Calculated properties

β-Si3N4(0001) with 6.0 NH2 and 6.0 NH per nm², reaction N-H* + N-Si(SiCl3)Cl2* → (N)2Si(SiCl3)Cl* + HCl (later ligand exchange; following N-H* + Si2Cl6 → N-Si(SiCl3)Cl2* + HCl; the grafted Si is bonded to one NH of the surface; SiCl3 = trichlorosilyl), 1.50 nm² cell | RPBE//r2SCAN+rVV10 (remark: r2SCAN+rVV10 missed its lab check on barriers; may be largely strain; the saddle may be that of another motion) | E_a, largest rise from a local minimum to a saddle point 1.55 eV